Computed values

Task: estimate the r2SCAN with HSE06's shift result for amorphous Al65Pb25Si10 oxide (remark: a learned potential made the glass).
Answer: calculated Tauc band gap 4.16 eV and RI at 633 nm 1.839

Task: estimate the DFT-r2SCAN result for a-Sn–In–Zr–W–O (13.6 at.% Sn, 9.2 at.% In, 8.9 at.% Zr, 2.4 at.% W and 65.9 at.% O) (remark: a learned potential made the glass).
Answer: ε(0) 17.9

Task: estimate the DFT-r2SCAN result for amorphous Ta56Nb44 oxide (remark: a learned potential made the glass).
Answer: ε(0) 20.1

Q: What does r2SCAN+D3 give for a-GaGeSbSe (atomic ratio Ga:Ge:Sb:Se = 8:24:10:58) (remark: a learned potential made the glass)?
A: The ΔE_form is -0.254 eV per atom.

Q: What does DFT-r2SCAN give for a-Al–Hf–O (34.4 at.% Al, 4.7 at.% Hf and 60.9 at.% O) (remark: a learned potential made the glass)?
A: The ε(0) is 9.45.

Q: What does r2SCAN+rVV10 give for a-SiC:H (52 at.% Si, 22 at.% C and 26 at.% H, ρ = 1.970 g/cm³) (remark: a learned potential made the glass)?
A: The elastic modulus is 84.1 GPa, the average bond length is 2.107 angstrom, the per-atom formation energy is 0.176 eV per atom and the scalar pressure is -1.9 GPa.

Task: estimate the r2SCAN+rVV10 result for a-Ta–Nb–O (16.6 at.% Ta, 12 at.% Nb and 71.4 at.% O) (remark: a learned potential made the glass).
Answer: volumetric mass density 5.801 g/cm^3, elastic modulus 73.6 GPa, average cation CN 5.48, average bond length 1.947 angstrom and per-atom formation energy -2.93 eV per atom

Task: estimate the r2SCAN with HSE06's shift result for a-Sn–Zn–In–O (21.6 at.% Sn, 8.2 at.% Zn, 7.5 at.% In and 62.7 at.% O) (remark: a learned potential made the glass).
Answer: calculated Tauc band gap 2.11 eV and RI at 633 nm 2.087